Compound	Symmetry	Functional	Electron effective mass [m_e]
C21H18Si	P-1	r²SCAN+rVV10	3.50
MgMn2(BO3)2	R3	r²SCAN+U	0.50